DFT results

When HgGa2S3Cl2 (Amm2, no. 38) is calculated with r2SCAN+rVV10, the volume per atom is 23 Å³ per atom.

We ran DFT-r2SCAN on the (1 1 3) surface of Mg2Cu intermetallic (Fddd, no. 70) and found that its surface formation energy is 1.1 J/m^2.

We ran r2SCAN+U ΔSCF, scaled to measurement on LiYH4 (lithium yttrium hydride) (Pban, no. 50) and found that its estimated E_abs (Ce³⁺, lowest 4f→5d) is 1.78 eV.

We ran DFT-r2SCAN on Ca5TeS4 (R-3m, no. 166) and found that its formation energy from the elements is -2.3 eV atom⁻¹.